Relaxed structures from a DFT study of the reaction Ir(Me-amd)(CO)2* → Ir(CO)2* + Me-amd* on Ir(111) precovered with 5.6 NH per nm²

They can include metastable forms and reference structures, such as a clean host or a free molecule. Learned potentials proposed many of the starting structures, and made any amorphous part.

A slab (H9Ir150N9), relaxed in rev-vdW-DF2 with the first 100 atoms held:
168
Lattice="13.643 0 0 -6.8215 11.8152 0 0 0 30" pbc="T T F"
Ir 1.364 0.788 6
Ir 4.093 0.788 6
Ir 6.821 0.788 6
Ir 9.55 0.788 6
Ir 12.279 0.788 6
Ir 0 3.151 6
Ir 2.729 3.151 6
Ir 5.457 3.151 6
Ir 8.186 3.151 6
Ir 10.914 3.151 6
Ir -1.364 5.514 6
Ir 1.364 5.514 6
Ir 4.093 5.514 6
Ir 6.822 5.514 6
Ir 9.55 5.514 6
Ir -2.729 7.877 6
Ir 0 7.877 6
Ir 2.729 7.877 6
Ir 5.457 7.877 6
Ir 8.186 7.877 6
Ir -4.093 10.24 6
Ir -1.364 10.24 6
Ir 1.364 10.24 6
Ir 4.093 10.24 6
Ir 6.822 10.24 6
Ir 0 0 8.228
Ir 2.729 0 8.228
Ir 5.457 0 8.228
Ir 8.186 0 8.228
Ir 10.914 0 8.228
Ir -1.364 2.363 8.228
Ir 1.364 2.363 8.228
Ir 4.093 2.363 8.228
Ir 6.822 2.363 8.228
Ir 9.55 2.363 8.228
Ir -2.729 4.726 8.228
Ir 0 4.726 8.228
Ir 2.729 4.726 8.228
Ir 5.457 4.726 8.228
Ir 8.186 4.726 8.228
Ir -4.093 7.089 8.228
Ir -1.364 7.089 8.228
Ir 1.364 7.089 8.228
Ir 4.093 7.089 8.228
Ir 6.821 7.089 8.228
Ir -5.457 9.452 8.228
Ir -2.729 9.452 8.228
Ir 0 9.452 8.228
Ir 2.729 9.452 8.228
Ir 5.457 9.452 8.228
Ir 0 1.575 10.456
Ir 2.729 1.575 10.456
Ir 5.457 1.575 10.456
Ir 8.186 1.575 10.456
Ir 10.914 1.575 10.456
Ir -1.364 3.938 10.456
Ir 1.364 3.938 10.456
Ir 4.093 3.938 10.456
Ir 6.822 3.938 10.456
Ir 9.55 3.938 10.456
Ir -2.729 6.301 10.456
Ir 0 6.301 10.456
Ir 2.729 6.301 10.456
Ir 5.457 6.301 10.456
Ir 8.186 6.301 10.456
Ir -4.093 8.665 10.456
Ir -1.364 8.665 10.456
Ir 1.364 8.665 10.456
Ir 4.093 8.665 10.456
Ir 6.821 8.665 10.456
Ir -5.457 11.027 10.456
Ir -2.729 11.027 10.456
Ir 0 11.027 10.456
Ir 2.729 11.027 10.456
Ir 5.457 11.027 10.456
Ir 1.364 0.788 12.684
Ir 4.093 0.788 12.684
Ir 6.821 0.788 12.684
Ir 9.55 0.788 12.684
Ir 12.279 0.788 12.684
Ir 0 3.151 12.684
Ir 2.729 3.151 12.684
Ir 5.457 3.151 12.684
Ir 8.186 3.151 12.684
Ir 10.914 3.151 12.684
Ir -1.364 5.514 12.684
Ir 1.364 5.514 12.684
Ir 4.093 5.514 12.684
Ir 6.822 5.514 12.684
Ir 9.55 5.514 12.684
Ir -2.729 7.877 12.684
Ir 0 7.877 12.684
Ir 2.729 7.877 12.684
Ir 5.457 7.877 12.684
Ir 8.186 7.877 12.684
Ir -4.093 10.24 12.684
Ir -1.364 10.24 12.684
Ir 1.364 10.24 12.684
Ir 4.093 10.24 12.684
Ir 6.822 10.24 12.684
Ir 2.727 0.014 14.917
Ir 5.459 0.012 14.914
Ir 10.915 0.01 14.876
Ir 13.633 0.005 14.931
Ir 1.364 2.364 14.883
Ir 4.091 2.358 14.922
Ir 6.823 2.365 14.877
Ir 9.552 2.353 14.918
Ir 12.276 2.357 14.925
Ir -2.724 4.717 14.902
Ir 0.003 4.712 14.934
Ir 2.728 4.721 14.932
Ir 5.45 4.727 14.918
Ir 8.185 4.723 14.896
Ir -1.361 7.088 14.882
Ir 1.365 7.086 14.893
Ir 4.09 7.084 14.883
Ir 6.815 7.096 14.886
Ir 9.548 7.091 14.881
Ir -2.73 9.462 14.888
Ir 0.006 9.456 14.899
Ir 2.736 9.45 14.921
Ir 5.448 9.457 14.928
Ir 8.18 9.46 14.897
Ir 1.374 11.806 14.902
Ir 8.163 1.567 17.127
Ir 6.879 4.006 17.13
Ir 9.479 3.962 17.127
Ir -0.055 6.334 17.072
Ir 2.694 6.31 17.145
Ir 5.503 6.309 17.145
Ir 8.241 6.283 17.06
Ir -2.732 6.378 17.071
Ir -4.105 8.663 17.063
Ir -1.363 8.669 17.066
Ir -5.451 10.952 17.124
Ir -2.724 10.977 17.078
Ir 0.007 10.971 17.139
Ir 2.739 11.021 17.123
Ir 5.438 11.034 17.126
Ir 10.879 1.555 17.227
Ir -1.418 4.029 17.236
Ir 4.117 4.043 17.212
Ir 1.307 8.697 17.161
Ir 6.879 8.69 17.15
Ir -0.006 1.537 17.267
Ir 2.779 1.505 17.27
Ir 5.438 1.516 17.27
Ir 1.354 4.031 17.253
Ir 4.088 8.672 17.267
N 1.378 0.63 18.448
N 6.887 0.698 18.431
N -0.04 3.201 18.427
N 2.762 3.187 18.415
N 5.54 3.22 18.393
N 10.796 3.208 18.419
N 2.621 7.864 18.427
N 5.561 7.864 18.419
N 4.08 11.741 18.453
H 2.775 3.21 19.441
H 10.788 3.231 19.444
H 5.544 3.25 19.417
H 5.591 7.841 19.442
H 1.385 0.604 19.473
H 6.901 0.684 19.455
H -0.034 3.225 19.453
H 2.6 7.846 19.451
H 4.075 11.705 19.478
